DFT results

According to HSE06 on r2SCAN geometries, an O atom (bonded to 2 Ga and 1 Zn; 3.43 Å from the defect) at an O vacancy (charge 0; the missing O was bonded to 1 In and 2 Zn; nearest metals In at 1.8 Å, Zn at 1.8 Å, Zn at 2.2 Å, Zn at 2.8 Å and In at 3.4 Å) in In-Ga-Zn oxide (amorphous, 1:1:2 metal atomic ratio) (remark: such values missed their lab check; a learned potential made the glass) has a quadrupole coupling C_Q of ¹⁷O of 4.54 MHz.